Simulation summary

1. amorphous 4:1:1 indium-gallium-zinc oxide, O atom (bonded to 2 In, 1 Ga and 1 Zn; 3.37 Å from the defect) at interstitial H (charge -1; as a hydroxyl; nearest metals In at 2.4 Å, Zn at 2.6 Å, In at 2.8 Å, In at 2.8 Å and In at 3.1 Å): HSE06 on r2SCAN geometries (remark: such values missed their lab check; a learned potential made the glass; metals trap two of the electrons, and in HSE06 such forms are almost never as stable as charge +1; includes a lasting rearrangement of the glass) ¹⁷O quadrupolar coupling constant C_Q 2.86 MHz
2. bare Mo(110) slab, reaction AlEt3 → AlEt2* + Et* (AlEt3 = triethylaluminium) at a full inhibitor layer of aniline (bound by aniline → C6H6N* + ½ H2; 2.6 per nm²), less one molecule per cell,, 1.54 nm² cell: r2SCAN+rVV10 (remark: not checked against measurements) reaction energy from the separated reactants to the adsorbed products -2.17 eV
3. gaseous ZrCl(NH2)3⁺, doublet, cation of: triamidochlorozirconium: ωB97X-D3(BJ) lowest spin population on any coordinated NH2 group from Hirshfeld analysis 0.02, maximum integrated Hirshfeld spin density on one amido group 0.89
4. 4H-silicon carbide [#186], Sb substitutional on C (SbC), 4H polytype, hexagonal (h) C site, neutral, 1 unpaired electron, 1e20 defects/cm³: PBEsol (partly with r2SCAN force constants) + T-matrix and Boltzmann transport (remark: the same calculation in r2SCAN missed its lab check; leaves out scattering by the defect's spin or reorientation; from a small supercell, whose images affect the defect strongly; sensitive to a small gap between the defect's levels) in-plane (⊥ c) lattice thermal conductivity at room temperature 128 W/(m K), phonon thermal conductivity parallel to the c-axis at room temperature 120 W/(m K)
5. AlN(10-10), with one F on each top Al and one H on each top N, Cl atom (bonded to Hf; one of 4 alike) of intact adsorbed HfCl4, coverage 1.08 per nm²: HSE06 ΔSCF on r2SCAN+rVV10 geometries (remark: not checked against measurements) Cl 2p3/2 BE shift (reference: Cl attached to Hf in HfCl₄ vapor) -1.71 eV
6. F⁻ + CuF⁺ ion-pair channel of gas-phase CuF₂ under electron impact: B2GP-PLYP-D3(BJ)//ωB97X-D3(BJ) (remark: not checked against measurements) minimum energy thermochemically required for the reaction at 0 K 10.90 eV
7. CH3CH2CH2CH2 adsorbed on Co/Si-terminated CoSi2(110): rev-vdW-DF2 (remark: this method missed its lab check) energy of formation from CH₄(g) and H₂(g) 1.80 eV
8. a-Al₂O₃ slab with 7.2 surface OH per nm², reaction AsH3 → AsH2* + H* (with the H going to the surface's O), 1.11 nm² cell: HSE06-D3(BJ)//r2SCAN+rVV10 (remark: not checked against measurements; one patch of a glass that a learned potential made; the slab has a lower form) reaction energy to the adsorbed products relative to the separated reactants (annealed surface) -0.19 eV
9. wurtzite ZnO with Li on 16.7% of the cation sites and In on 16.7% of the cation sites, stress-free, one quasi-random Zn32Li8In8O48 cell: r2SCAN+rVV10 effective coordination number of zinc 3.9, mean bond length at Zn sites 1.966 Å, effective coordination number of lithium 3.9, mean bond length at Li sites 1.962 Å, effective coordination number of indium 4.0, mean bond length at In sites 2.067 Å
10. the reaction SiCl(CH3)2* → SiClCH3* + CH3* on W(110): rev-vdW-DF2 (remark: not checked against measurements) surface reaction energy ΔE, each adsorbate in its own cell -0.12 eV
11. *Hf(NH₂)Br → *Hf(NH₂) + *Br on the Hf/N-terminated HfN(100) facet: harmonic transition-state theory on optB88-vdW//rev-vdW-DF2 (remark: the same calculation in rev-vdW-DF2 missed its lab check on barriers; the program warned about an electronic state) 200 °C forward rate constant, log10(k/s⁻¹) 2.7, 300 °C forward rate constant, log10(k/s⁻¹) 4.4, 400 °C forward rate constant, log10(k/s⁻¹) 5.6, base-10 logarithm of the per-site reverse rate constant in s⁻¹ at 300 °C and unit coverages 12.1
12. amorphous Si₂N₂O surface bearing 1.7 NH₂ groups, 3.4 OH groups and 3.4 NH groups per square nanometer, etch step (*NH)(*O)SiF2 + HF(g) + H2O(g) → (*O)SiF3···*NH2 + H2O(g) (HF adding across the Si-N back bond, with H2O as the proton's relay; once the site has reacted with 1 HF), at the Si that starts bonded to F at 1.58, F at 1.60, O at 1.62 and N at 1.68 Å, 1.18 nm² cell: transition-state theory on RPBE//r2SCAN+rVV10 (remark: r2SCAN+rVV10 missed its lab check on barriers; a lower path may exist; its edge-sharing tetrahedra may be unusually reactive; one patch of a glass that a learned potential made; one site of one small amorphous model; the surface is metastable, as it has a lower form) log₁₀ of the surface reaction rate constant k (s⁻¹) from the adsorbed state at 25 °C -12.7, log₁₀ of the surface reaction rate constant k (s⁻¹) from the adsorbed state at 250 °C -2.3, log₁₀ of the surface reaction rate constant k (s⁻¹) from the adsorbed state at 600 °C 3.2
13. α-cristobalite SiO2(101) with 4.9 single silanols per nm², etch step (*O)3Si(CH3) + HCl(g) → (*O)2SiCl(CH3) + *OH (HCl breaking the Si-O back bond), 1.63 nm² cell: HSE06-D3(BJ)//r2SCAN+rVV10 calculated band gap of the thin slab before the reaction step, including surface states 7.56 eV, HOMO level of the slab before the etch step (E_vac = 0) -8.83 eV, LUMO level of the slab before the etch step (E_vac = 0) -1.27 eV, calculated band gap of the thin slab at the transition state, including surface states 6.64 eV, calculated thin-slab band gap including surface states with the products adsorbed 7.60 eV
14. polar Pca2₁ phase of ZrO₂ with 3.12 cat.% Gd and 3.12 cat.% Ta, stress-free, one quasi-random Zr30GdTaO64 cell, uniform polarization reversal with the polar and spacer layers swapping roles: DFT-PBEsol (remark: not checked against measurements; another path to the same state is lower) polarisation switching barrier 100.5 meV per formula unit
15. free pair of neutral scandium and rhenium atoms, lowest electronic state found, classical scattering by the repulsive part of the potential, by centre-of-mass energy: scalar-relativistic PBE0 (remark: not checked against measurements) diffusion cross section at 100 eV 3.98 Å², diffusion cross section at 300 eV 2.60 Å², diffusion cross section at 1000 eV 1.48 Å², diffusion cross section at 3000 eV 0.788 Å²
16. monoclinic HfO2 [P21/c], Cr on Hf's site, in its lowest form at each charge: DD-r2SCAN (remark: not checked against measurements) defect relaxation volume in charge state -2 at EF = E_VBM 4.9 Å^3, relaxation volume in charge state -2 with the Fermi level at the conduction band minimum 2.4 Å^3
17. reaction TiCp(NH)Cl3* → TiCp(NH)Cl2* + Cl* on N/Ti-terminated TiN(100): harmonic transition-state theory on optB88-vdW//rev-vdW-DF2 (remark: the same calculation in rev-vdW-DF2 missed its lab check on barriers) 200 °C forward rate constant, log10(k/s⁻¹) 7.9, 300 °C forward rate constant, log10(k/s⁻¹) 8.8, 400 °C forward rate constant, log10(k/s⁻¹) 9.5, base-10 logarithm of the per-site reverse rate constant in s⁻¹ at 300 °C and unit coverages 8.8
18. gas-phase reaction In(NH2)3 → In(NH2)2 + NH2: a collision-limit estimate on r2SCAN-D4//PBE0-D3(BJ) (remark: not checked against measurements) upper bound on log10(k∞/s⁻¹) at 200 °C -11.3, upper bound on log10(k∞/s⁻¹) at 300 °C -6.2, upper bound on log10(k∞/s⁻¹) at 400 °C -2.5
19. amorphous In-Ga-Zn oxide (In:Ga:Zn = 3:1:2), O vacancy (charge +1; the missing O was bonded to 1 In, 1 Ga and 2 Zn; nearest metals Ga at 2.0 Å, Zn at 2.1 Å, Zn at 2.3 Å, In at 2.6 Å and Ga at 3.3 Å): DFT-HSE06 (remark: not checked against measurements; a learned potential made the glass) energy relative to the average of the two neighboring charge states (positive if this form is never stable) 1.03 eV
20. single N-for-O substitution in amorphous-phase InGaZnO₄, at an O site originally bonded to Ga at 1.89 Å, Zn at 2.02 Å, In at 2.18 Å: DFT-r2SCAN (remark: a learned potential made the glass; not checked against measurements, and a related check on crystals missed; a single hole may be bound too weakly; one site in one model) effective U parameter (correlation energy) 0.67 eV
21. gas-phase reaction Zn(iPr)2 + H2O → Zn(iPr)(OH) + C3H8: transition-state theory on ωB97M(2)//PBE0-D3(BJ) (remark: not checked against measurements; the barrier from the reactants' complex may be much higher) log10(k′/s⁻¹), with k′ the pseudo-first-order rate constant at 100 Pa co-reactant and 200 °C -6.5, log10(k′/s⁻¹), with k′ the pseudo-first-order rate constant at 100 Pa co-reactant and 300 °C -4.9, log10(k′/s⁻¹), with k′ the pseudo-first-order rate constant at 100 Pa co-reactant and 400 °C -3.8
22. NiAl(110) with 1.1 Br per square nanometre adsorbed on its terrace, etch step *AlBr + *Br → AlBr2(g) (the Al is an adatom, and takes Br from the terrace), 0.92 nm² cell: transition-state theory on r2SCAN+rVV10 (remark: not checked against measurements; a higher saddle may lie on the way; the products lie above the transition state) log10 of the rate constant of the barrier-crossing step at 25 °C, with k in s⁻¹ 9.4, log10 of the rate constant of the barrier-crossing step at 250 °C, with k in s⁻¹ 10.7, log10 of the rate constant of the barrier-crossing step at 600 °C, with k in s⁻¹ 11.4
23. β-Si₃N₄ (0001) facet functionalized with NH₂ at 6.0/nm² and NH at 6.0/nm², Ru atom (in C7H9Ru; bonded to 5 C, and to 2 N of the surface) of the adsorbed product of the step N-H* + Ru(EtCp)2 → N-Ru(EtCp)* + EtCpH, coverage 0.67 per nm²: PBEsol ΔSCF on r2SCAN+rVV10 geometries (remark: its lab check passed, but had no case like this; its calibration, in a metal, may not carry over; the product may have lower forms; less sure for a transition metal in a compound) Ru 3d5/2 XPS binding energy referred to the vacuum level of the surface before adsorption and calibrated to a single measured peak 284.07 eV
24. gaseous AlCp, name: (cyclopentadienyl)aluminium: CCSD(T)//ωB97X-D3(BJ) (remark: not checked against measurements) vertical ionisation energy (VIE) 8.01 eV, adiabatic ionization energy (AIE) 7.64 eV